formula, case, method, remark, result
gaseous CFClBrI, name: bromochlorofluoroiodomethane, B2GP-PLYP-D3(BJ)//ωB97X-D3(BJ), not checked against measurements, vertical electron affinity (VEA) 0.58 eV; adiabatic EA 1.63 eV; vertical detachment energy of the anion 2.66 eV
SiH2 on Si-terminated hexagonal MoSi2(10-11), -, RPBE//rev-vdW-DF2, "the same calculation in rev-vdW-DF2 missed its lab check; some starts fell apart, so it may be short-lived", "formation energy (reference species: SiH4(g), H2(g)) -0.36 eV"